At the r2SCAN+rVV10 level, GaMe3 adsorbed on hydroxylated monoclinic HfO2(-111), with 2.3 terminal OH, 2.3 bridging OH and 2.3 H2O per nm² (undissociated, 0.76 molecules/nm²) (remark: not checked against measurements; a bond of the surface opens) shows an adsorption energy, defined as E(adsorbate/surface) − E(surface) − E(free adsorbate) of -1.10 eV. At the r2SCAN+rVV10 level, a 6-atom Sb cluster on Ru(0001) (unreacted with the surface) (remark: this method missed its lab check; a larger cell may hold a lower, longer shape) shows an energy of the heaped or upright form less the flat-lying form of 3.20 eV. According to HSE, B on Si's site with added H near the interface of HfO2/SiO2 on Si0.75Ge0.25(001) strained to Si (3.1 Å below interface 1 on the Si0.75Ge0.25 side, top SiO2/Si0.75Ge0.25(001) interface) (remark: one site in one model; one charge is only metastable; this method missed its lab check) has an energy of the 0/-1 transition level relative to the valence-band edge of Si0.75Ge0.25 of 0.93 eV. At the PBE0-D3(BJ)/SMD//B3LYP-D4 level, the aqueous cleavage of the In-O bond of [In(OH)3-OSi(OH)3]⁻ (a cluster model of a silicate of In) by H2O2 (keeping its O-O bond) (3 further explicit waters, etchant at 1 mol/L, a path on which the metal first binds the new group) (remark: this method missed its lab check; includes the metal's uptake of water; the metal may hold too few waters; forms with a further bridge, which can be much lower, were left out) shows a Gibbs free energy of the product complex relative to the separated reactants at 25 °C of 3.7 kJ/mol. According to PBEsol ΔSCF on r2SCAN+rVV10 geometries, a surface O atom (bonded to 3 Mo, and to Al of the adsorbate; 0.2 Å above the adsorbate-free surface's top heavy atom; one of 2 alike) beside reacted AlCl3 (split into AlCl2 (on O) and Cl (on Mo)) on Mo(110), with half a layer of O in threefold hollows (2×1) (coverage 0.89 per nm²) (remark: its lab check passed, but had no case like this; other products may be lower) has a binding energy of the O 1s photoemission line (zero at the Fermi level, calibrated using one measured line) of 531.18 eV. At the HSE06//r2SCAN+rVV10 level, OH-terminated α-quartz SiO2(0001) (9.7 geminal OH per nm²) after uptake of 0.7 HCl per nm² (in-plane supercell area: 1.44 nm2) shows an E_VBM − E_vac of the slab of -9.13 eV and a LUMO level of the slab relative to vacuum of -1.77 eV. According to HSE06-D3(BJ)//r2SCAN+rVV10, the reaction N-H* + GaMe3 → N-GaMe2* + CH4 (first ligand exchange) on (NH2 + H)/AlN(10-10) at a coverage of one NH2 on each surface Al and one H on each surface N (computational cell spanning 0.93 nm^2) (remark: r2SCAN+rVV10 missed its lab check on barriers; includes a rearrangement after desorption) has a largest energy rise from any state to any later state along the reaction coordinate, including product desorption of 1.45 eV. According to r²SCAN, Co at the Mo(001)/TiN(001) coincidence interface (Γ = 1/0.79 atoms/nm², 8:9 interface supercell, twisted by 45°, TiN lattice strained -0.7% and -0.7%) (remark: not checked against measurements; an idealized interface, with no sites tried inside the TiN) has a ΔE_seg (free surface) for a solute moving from a bulk Mo substitutional site onto the Mo fracture surface, negative if bound of -1.03 eV. According to r²SCAN, an interstitial Ca atom in amorphous hydrogenated silicon nitride, a-SiN:H, containing 20 at.% H (net charge 0, mean of the cells) (remark: not checked against measurements; the glass is a bond-switching model; the guest binds to a flaw of the glass in some cells; a lower path may be missing) has a barrier for 10 Å migration out of its deepest site of 2.55 eV. At the HSE level, a vacancy of Ge in diamond-cubic Ge (Fd-3m) (net spin 2 μB at charge -2 and 1 μB at charge -3) (remark: the spin is unsure; such values missed their lab check) shows a Franck–Condon energy EFC in final charge state -2, from the ground-state geometry of initial charge state -3 of 0.05 eV, a Huang–Rhys factor in charge state -2, starting from the geometry of charge state -3 of 6.0, an effective phonon energy at charge -2, -2/-3 configuration coordinate of 8 meV, a Franck–Condon energy EFC in final charge state -3, from the ground-state geometry of initial charge state -2 of 0.07 eV, a Huang–Rhys factor in charge state -3, starting from the geometry of charge state -2 of 5.9 and an effective phonon energy at charge -3, -2/-3 configuration coordinate of 11 meV. At the r²SCAN level, an O atom (bonded to 1 In and 2 Ga; 2.92 Å from the defect) at interstitial H (charge -1; as H on metal; nearest metals Ga at 1.5 Å, In at 3.0 Å, Ga at 3.2 Å, Ga at 3.4 Å and Ga at 3.5 Å) in a-InGaZnO4 at a low density of 4.75 g/cm³ (remark: such values missed their lab check; a learned potential made the glass; usually not the lowest form at this charge) shows a ¹⁷O C_Q of 6.48 MHz and an asymmetry parameter of the nuclear quadrupole interaction of 0.05. According to r2SCAN+rVV10, Ga single atom + V_S(top) + V_S(bottom), same column, in free-standing 1H-MoS2 monolayer (at its final position after adsorption) (remark: this method missed its lab check) has an atom-to-midplane distance of the sheet of 2.73 Å.